First-principles data

Mg₂Pt₆B (space group Fm3̄m, cubic), neutral magnesium on the platinum site, 36 atoms per supercell, pure elements as reference by r²SCAN -> defect formation enthalpy ΔH_f -0.9 eV
HfZr₃S₆ (space group C2/m, monoclinic), (010)-oriented surface, 16.0 Å thick by GGA-PBEsol -> D(E) averaged from about 0.2 eV below to about 0.2 eV above E_F 0.404 states/eV per atom
TiHfTaSe₆ (space group Cm, monoclinic) by optB88-vdW (remark: doubtful: it includes the strain energy of another functional's geometry) -> enthalpy of formation -1.1 eV/atom
Ni₃Fe (space group P6₃/mmc, hexagonal) by HSE (remark: doubtful: the run may have ended in a false, metastable or unconverged electronic or spin state) -> magnetic moment 1.4 μB per atom; vs measured: Ni3Fe (Cu3Au type, Pm-3m): saturation moment per atom = 1.2 μB (ordered, approximate)